Calculated properties

At the DFT (r2SCAN) level, an O atom (bonded to 2 Ga and 1 Zn; 2.86 Å from the defect) at an O vacancy holding one H (charge -1; as H on metal; the missing O was bonded to 2 Ga and 1 Zn; nearest metals Ga at 1.2 Å, Ga at 1.7 Å, Zn at 2.7 Å, Ga at 3.5 Å and Zn at 3.6 Å) in amorphous oxide of Ga and Zn in the atomic ratio 1:1 (remark: such values missed their lab check; a learned potential made the glass; metals trap two of the electrons) shows an oxygen-17 quadrupolar coupling C_Q of -4.19 MHz and a quadrupolar asymmetry of 0.44.
At the r2SCAN on HSE06 geometries level, C on O's site next to Mg on Hf's site in monoclinic HfO2 (space group P21/c) (charge +1, spin 1/2, on the O site with 3 Hf at a mean 2.08 Å, about C1 symmetry, nucleus: Hf with 6 O at 2.03 to 2.23 Å and 1 C at 2.40 Å, 2.4 Å from the atom with the most spin) (remark: the isotropic part lacks core polarization) shows an A_iso(¹⁷⁷Hf) of 63.8 MHz and an axial part (A∥ − A_iso)/2 of the ¹⁷⁷Hf hyperfine tensor of 5.50 MHz.
According to DD-r2SCAN, In replacing Ga complexed with Zn replacing Ga (In_Ga–Zn_Ga) in wurtzite GaN (spin state with total moment 1 μB for defect charge 0 and 0 μB for defect charge -1) (remark: such barriers missed their lab check, and real ones can be far lower) has an E_b,n (classical, CC diagram, q = 0 before capture) of 1.57 eV.
At the rev-vdW-DF2//r2SCAN+rVV10 level, the reaction 1/2 H2(g) → H(surface) on Si(111), each top Si atom capped by one H, after adsorption of 10.4 H nm⁻² (1.15 nm² supercell) (remark: r2SCAN+rVV10 missed its lab check on metals; a rebuilt layer, which a real surface needn't reach) shows a coverage-averaged reaction energy, 6.9 nm⁻² → this coverage of 0.10 eV.
At the DD-r2SCAN level, F replacing O complexed with Y replacing Zr (F_O–Y_Zr) in ZrSiO4 (space group I4_1/amd) (minimum-energy configuration at every charge state) (remark: the supercell may bias an open shell's anisotropy; not checked against measurements) shows a lowest of the three principal elastic dipole components, charge +1, Fermi level pinned to the VBM (positive = lattice dilation) of 12.8 eV, a middle eigenvalue of the elastic dipole tensor, charge state +1, E_F at the valence band maximum (positive for lattice expansion) of 15.4 eV and an elastic dipole tensor, max. principal value (q = +1, E_F at VBM, > 0 for expansion) of 16.0 eV.
According to a collision-limit estimate on PBE0-D3(BJ) with Lindemann falloff, the gas-phase reaction cyclo[C(CO)CHCHCHCH] → cyclo[CCHCHCHCH] + CO (remark: not checked against measurements; the products need a change of spin) has a log10 of the upper limit to the rate constant in s⁻¹ at 300 °C in 100 Pa of N2 of -11.1.
According to TASK, C on Si's site with added H near the interface of nitrided SiO2 on 4H-SiC(11-20) (interface 1, depth 2.3 Å on the 4H-SiC side) (remark: one site in one model; shallow levels aren't counted; the passivant doesn't stay bonded at the defect) has a stable charge state in the p-type limit (E_F at the top of the 4H-SiC valence band) of 1 e and a thermodynamically stable charge state with the Fermi level at the 4H-SiC CBM of -1 e.
At the TASK on r2SCAN geometries level, the F-43m CdTe host with sodium incorporated at 1.56% of the cadmium lattice positions (2.3×10²⁰ cm⁻³) (ordered neutral dopants, r2SCAN+rVV10 lattice parameters of the pristine host, spin-orbit coupling neglected) (remark: not checked against measurements) shows a zone-folding-corrected Fermi velocity ratio v_F(doped)/v_F(undoped band) of 0.94, a spectral weight of the unfolded band at the Fermi surface of 93 %, a proportion of the band's wavefunction weight on Na sites at E = E_F of 0.1 % and a fraction of the band on the replaced host atom prior to doping, at the Fermi surface of 0.3 %.
At the HISS level, F on O's site in amorphous InGaZnO4 (cooled at 270 K/ps) (remark: a learned potential made the glass; not checked against measurements; the sites that gave a value needn't be typical) shows a standard deviation over sites of the Fermi level, counted upwards from the conduction band minimum, at which the ion takes two electrons and parts into a neutral O vacancy and a distant ion (charge +1) of 0.23 eV.
According to r2SCAN+rVV10, a single Ir adatom on Au(111) (remark: this method missed its lab check on barriers; functionals disagree on its spin) has a lowest hopping diffusion barrier of 0.115 eV and an activation energy for adatom exchange with a surface atom of 0.638 eV.
At the binary-encounter-Bethe (BEB) theory on G0W0 levels//ωB97X-D3(BJ) level, gaseous S(OH)(OEt) (name: ethoxo(hydroxo)sulfur) (remark: not checked against measurements) shows a total cross section for ionization by electron impact at 10 eV of 0.171 Å², a total cross section for ionization by electron impact at 12 eV of 0.568 Å², a total cross section for ionization by electron impact at 15 eV of 1.66 Å², a total cross section for ionization by electron impact at 20 eV of 4.31 Å², a total cross section for ionization by electron impact at 30 eV of 8.41 Å² and a total cross section for ionization by electron impact at 50 eV of 12.0 Å².
At the DFT (r2SCAN) level, Al replacing Zr complexed with C replacing O (Al_Zr–C_O) in monoclinic ZrO2 (space group P2_1/c) (q = +1, 3-fold coordinated O site, host O–Zr bond lengths 2.05–2.16 Å) (remark: such values missed their lab check, which had only other elements) shows an initial-state chemical shift of the zirconium 3d binding energy for one atom 2.7 Å from the centre of the defect, referenced to the perfect lattice of -0.27 eV, an initial-state chemical shift of the zirconium 3d binding energy for one atom 3.3 Å from the centre of the defect, referenced to the perfect lattice of 0.41 eV and an initial-state chemical shift of the Zr 3d binding energy with respect to the defect-free host, averaged over 2 atoms located 3.7 Å from the center of the defect of 0.33 eV.
According to DFT (PBEsol), polar Pca2₁ Hf0.25Zr0.75O2 containing Mg on 3.12% of cation sites together with compensating O-site vacancies on 1.56% of O sites (zero pressure, single Zr24Hf7MgO63 SQS realization, uniform (no nucleation or domain walls) switching via Pbcm with through-plane O displacement past the cations) (remark: the same calculation in r2SCAN+rVV10 missed its lab check; real films switch at far lower fields) has an intrinsic switching field from the maximum slope of the energy path, forward of 14.9 MV/cm and an intrinsic switching field from the maximum slope of the energy path, backward of 15.0 MV/cm.
At the DFT (r2SCAN) level, an O atom (bonded to 2 In and 1 Ga; to 4 In without the defect; 3.55 Å from the defect) at interstitial H (charge -1; as a hydroxyl; nearest metals In at 2.4 Å, In at 2.5 Å, In at 2.5 Å, In at 2.6 Å and Ga at 3.0 Å) in amorphous oxide of In and Ga in the atomic ratio 2:1 (remark: such values missed their lab check; a learned potential made the glass; metals trap two of the electrons, and in HSE06 such forms are almost never as stable as charge +1; includes a lasting rearrangement of the glass) shows an oxygen-17 quadrupolar coupling C_Q of 4.39 MHz and a quadrupolar asymmetry of 0.09.
At the DFT (r2SCAN) level, a V_O–H complex near the a-Al2O3/β-Ga2O3(-201) interface (distance into β-Ga2O3 from interface 1: 6.0 Å) (remark: one site in one model; a metastable level in HSE06; the passivant doesn't stay bonded at the defect; its depth differs with its charge; the same calculation in HSE06 missed its lab check) shows a (+3/+2) CTL referenced to the VBM of β-Ga2O3 of 2.67 eV.
At the hybrid DFT (HSE06) level, a Ge atom (bonded to 3 Si at 2.40 to 2.47 Å; 2.1 Å from the defect's centre; 2.0 Å into the Si0.5Ge0.5 from the interface) at a Si vacancy (charge -1; spin moment 1 μB; 0.7 Å into the Si0.5Ge0.5 from the interface) in a stack of pseudomorphic Si0.5Ge0.5/Si(001) (remark: one small model of the interface) shows an IAO partial charge on Ge in the ground state of -0.19 e.
At the DFT (r2SCAN) level, a Ga atom (bonded to 4 O; to 5 O without the defect; 3.45 Å from the defect) at interstitial H (charge -1; as a hydroxyl; nearest metals Zn at 2.3 Å, Zn at 2.4 Å, Ga at 2.6 Å, Zn at 2.8 Å and Ga at 3.1 Å) in amorphous In-Ga-Zn oxide (In:Ga:Zn = 1:2:1) (remark: not checked against measurements; a learned potential made the glass; metals trap two of the electrons, and in HSE06 such forms are almost never as stable as charge +1; without the cell's charged background, about 0.2 eV higher per unit of positive charge; with the core hole its sign may differ) shows an initial-state ΔBE(Ga 1s) vs. the Ga mean in the defect-free film of -0.24 eV and an initial-state Ga 1s core-level binding energy shift relative to the same atom in the defect-free structure of -0.20 eV.
At the HISS + transition-state theory with r2SCAN prefactors level, H interstitial in amorphous Ga-Zn-O (Ga:Zn = 5:1) (174-atom model no. 5) (remark: a learned potential made the glass; the activation energy is too high, to judge by measurements) shows a log10 of the Arrhenius prefactor of the diffusivity in cm²/s for charge +1 between 100 and 400 °C of -1.8.
According to DFT (r2SCAN), Pd (space group Fm-3m) (under uniaxial tension along [100], all other stress components relaxed) (remark: a lower, probably false magnetic state was set aside) has a tensile modulus at low strain of 65 GPa.
According to r2SCAN+rVV10//rev-vdW-DF2, the reaction RuCl2(CO)3* + Si* → RuCl(CO)3* + SiCl* on Ru(0001) precovered with 12.6 Si per nm² (1.59 nm² cell) (remark: the same calculation in rev-vdW-DF2 missed its lab check on clean surfaces' barriers; the layer has a lower arrangement that the search missed; the barrier may be far too high, as the path may not begin at the reactant's lowest pose; the search may have missed a lower arrangement of the layer; the clean surface's cell may differ in width; the clean surface's value is doubtful) has a coverage-induced shift of the transition-state energy from its clean-surface value, both relative to the gas phase of 2.69 eV.
At the r2SCAN+rVV10 level, a rearranged, otherwise bare β-Si3N4(0001) slab with H adatoms at an areal density of 12.0 nm⁻² (1.50 nm² supercell) (remark: a rebuilt layer, which a real surface needn't reach) shows a number of cleaved back bonds in the supercell of 9.
According to r2SCAN+rVV10, initially clean NiSi(010) (Pnma setting, b the shortest axis) after adsorption of 10.6 N/nm² (1.13 nm² supercell) (remark: a rebuilt layer, which a real surface needn't reach; the starting surface has a lower form) has a mean Bader charge before the modification, lifted surface Si bonded to 2 N of the added atoms of 0.79 e, a ⟨q_Bader⟩ after modification, lifted surface Si bonded to 2 added N of 1.92 e, an average pre-modification Si–Ni bond distance over the unbroken backbonds of lifted surface Si coordinated to 2 added N of 2.238 Å and an average post-modification Si–Ni bond distance over the unbroken backbonds of lifted surface Si coordinated to 2 added N of 2.360 Å.
According to r2SCAN-D4//ωB97X-D3(BJ), vapor-phase NH3 addition to CrO2Cl2 producing Cr(NH2O)(OH)Cl2 (remark: not checked against measurements; spin-contaminated; part of the path wasn't followed, so the barrier may be higher; one step's saddle wasn't found in DFT) has a singlet TS enthalpy at 298 K with respect to the isolated reactants (step 1 of 2) of 100.3 kJ mol⁻¹.
According to HSE06 on r2SCAN+rVV10 geometries, held-flat layered hexagonal AlN with 6.25% O substituting on the anion sublattice and 2.08% charge-compensating vacancies on the cation sublattice (clamped to the wurtzite phase's (0001) plane at +1% biaxial strain, Al47N45O3 cell) (remark: this method missed its lab check) has a calculated band-gap energy (counting any defect levels) of 4.98 eV.
According to PBEsol on rescaled r2SCAN geometries, a single F atom inserted into amorphous Ta4N (1 cell, minimum-energy site, neighbor distances d(Ta) = 2.04, 2.35, 2.40 Å, excl. ZPE) (remark: not checked against measurements; a learned potential made the glass) has an energy of solution per solute atom at the most favorable site with respect to gas-phase F2 of -3.27 eV.
According to rev-vdW-DF2, gaseous La(C5HMe4)3 (C5HMe4 has SMILES Cc1c(C)c(C)[cH-]c1C) (from the crystal with space group R-3, 2 formula units per primitive cell, hypothetical packing copied from the Ce analogue) has a total dipole moment of 0.03 D, a lowest normal-mode frequency (harmonic) of 37 cm⁻¹ and an average La–C bond length of 2.843 Å.
According to r2SCAN on HSE06 geometries, La on Zr's site next to Sc on Hf's site in HfZrO4 (space group Pc) (polar orthorhombic phase, Hf and Zr in alternate (001) planes, charge -1, spin 1/2, about C1 symmetry, nucleus: O with 1 O at 2.09 Å, 1 Sc at 2.09 Å, 1 Zr at 2.09 Å and 1 La at 2.31 Å, with the most spin) (remark: this charge is never the stable one) has an electric quadrupole interaction constant eQV_zz/h of O-17 of -8.45 MHz and a Voronoi spin population of the atom of 0.510 electrons.
At the BEEF-vdW on rev-vdW-DF2 geometries level, an ordered monolayer of the alkyne C20H38 (R-C≡CH → RCC* + ½ H2, R = octadecyl) on bare Ni(111) surface (5.5 × 10¹⁴ molecules/cm², 2 per cell) (remark: not checked against measurements) shows a reaction energy per molecule relative to the uncoated surface and gas-phase molecules (negative = favorable) of -2.22 eV and a substrate workfunction (WF) before SAM deposition of 5.27 eV.
According to r2SCAN with half a core hole, an O atom (of a hydroxyl; neighbours In at 2.18 Å (which has 6 O), In at 2.19 Å (6 O); H at 0.970 Å; 0.97 Å from the defect) at interstitial H (charge +1; as a hydroxyl; nearest metals In at 2.7 Å, In at 2.8 Å, Zn at 2.9 Å, Zn at 2.9 Å and Ga at 3.1 Å) in In-Ga-Zn oxide (amorphous, 1:1:2 metal atomic ratio) (1 eV broadening applied, energy calibrant: measured ZnO peak) (remark: such values missed their lab check; a learned potential made the glass) has an onset energy of the oxygen K-edge NEXAFS spectrum at the 0.25 Mb level of 533.07 eV, a centre of gravity of the oxygen K-edge X-ray absorption spectrum over 528–548 eV of 539.72 eV, an oxygen K-edge absorption peak energy (1st of 3 peaks) of 534.5 eV, a position of the 2nd of 3 oxygen K-edge absorption peaks of 538.2 eV and an O K-edge XANES peak position (peak 3 of 3) of 545.1 eV.
At the RPBE on r2SCAN+rVV10 geometries level, a zero-bias (short-circuit) capacitor with Rh(110) contacts on both faces of a P42/nmc ZrO2(100) layer (8 cation planes, film clamped to the polar phase's lattice, pseudocubic indices, fourfold axis in-plane along the polar phase's long axis, fcc Rh strained to the film, abrupt single-domain model) (remark: the same calculation in HSE06 missed its lab check) shows an electron injection barrier (average of top and bottom contacts) of 1.56 eV and a p-type SBH (average of both contacts) of 2.57 eV.
At the DD-RSH-CAM level, Ag replacing Mg (Ag_Mg) in Mg3CdTe4 (magnesium cadmium telluride) (space group P-43m) (ordered alloy) shows a d_NN(Ag–Te) at q = +1 of 2.77 Å, an off-centre displacement of the Ag atom at charge +1 of 0.09 Å, a d_NN(Ag–Te) at q = 0 of 2.79 Å, an off-centre displacement of the Ag atom at charge 0 of 0.02 Å, a d_NN(Ag–Te) at q = -1 of 2.82 Å and an off-centre displacement of the Ag atom at charge -1 of 0.00 Å.
According to RPBE//r2SCAN+rVV10, the removal of one surface atom as NbH(g) on initially clean NbN(100) after adsorption of 7.7 H atoms per nm² (0.78 nm² supercell) (remark: not checked against measurements; a rebuilt layer, which a real surface needn't reach; an upper bound) has a ΔE_removal at the most favorable site found, with any ligands drawn from the surface of 7.42 eV.